We ran r2SCAN on NbNiCu2 [P4mm] and found that its DOS within ~0.2 eV of EF is 0.530 states/eV per atom and its average band velocity magnitude at EF is 4.532 10⁵ m/s.